HfPtSe4 in P2/m, ε_biax = +2% in the (100) plane
functional: PBE+D3(BJ)
maximum first-shell Hf–neighbour separation r_max: 2.685 Å
relative change in the (100) interplanar spacing: -2.028 %

HfZrTi2O8 in Pmm2
functional: GGA-PBEsol
maximum first-shell Hf–neighbour separation r_max: 2.012 Å

Hf2ZrV in Imm2, ε_biax = -1% in the (001) plane
functional: GGA-PBE
maximum first-shell Hf–neighbour separation r_max: 3.453 Å
relative change in the (001) interplanar spacing: 1.372 %

Hf3ZrS6Se2 in Cm, -2.4% biaxial strain in the (100) plane
functional: PBE+D3(BJ)
maximum first-shell Hf–neighbour separation r_max: 2.639 Å
relative change in the (100) interplanar spacing: 0.859 %

Hf2TiRuN4 in Pmmm
functional: GGA-PBE
maximum first-shell Hf–neighbour separation r_max: 2.233 Å

HfZr3O8 in Pmm2, +1% uniaxial strain along [010]
functional: GGA-PBEsol
maximum first-shell Hf–neighbour separation r_max: 2.070 Å
mean lateral strain ε_lat: -0.326 %

HfWTi2Si4 in Pm, ε_biax = +1.5% in the (001) plane
functional: GGA-PBEsol
maximum first-shell Hf–neighbour separation r_max: 2.783 Å
relative change in the (001) interplanar spacing: -1.394 %

Hf2TiGeO8 in P2, +1.5% uniaxial strain parallel to [001]
functional: r²SCAN
maximum first-shell Hf–neighbour separation r_max: 2.115 Å
mean lateral strain ε_lat: -0.513 %

HfSiC2 in Cm, -2% biaxial strain in the (001) plane
functional: DFT-LDA
maximum first-shell Hf–neighbour separation r_max: 2.385 Å
relative change in the (001) interplanar spacing: 1.281 %

Hf2ZrCN2 in C2, ε_biax = +2.4% in the (001) plane
functional: GGA-PBE
maximum first-shell Hf–neighbour separation r_max: 2.351 Å
relative change in the (001) interplanar spacing: -1.497 %

HfTi3O8 in Cm, ε_biax = -1.2% in the (010) plane
functional: GGA-PBEsol
maximum first-shell Hf–neighbour separation r_max: 2.177 Å
relative change in the (010) interplanar spacing: 0.947 %

HfSiO4 in Cmmm, ε_biax = +1.2% in the (001) plane
functional: GGA-PBE
maximum first-shell Hf–neighbour separation r_max: 2.147 Å
relative change in the (001) interplanar spacing: -0.738 %

HfSn2SiO8 in Pmmm, ε_biax = -1% in the (001) plane
functional: r²SCAN
maximum first-shell Hf–neighbour separation r_max: 2.024 Å
relative change in the (001) interplanar spacing: 0.338 %

Hf4CN3 in Cmmm, +1.5% uniaxial strain parallel to [100]
functional: GGA-PBEsol
maximum first-shell Hf–neighbour separation r_max: 2.288 Å
mean lateral strain ε_lat: -0.349 %

Hf3CoNiSi3 in Amm2
functional: GGA-PBE
maximum first-shell Hf–neighbour separation r_max: 3.414 Å

Ti3Hf2C2N3 in Imm2, ε_biax = -1% in the (001) plane
functional: r²SCAN
maximum first-shell Hf–neighbour separation r_max: 2.313 Å
relative change in the (001) interplanar spacing: 0.541 %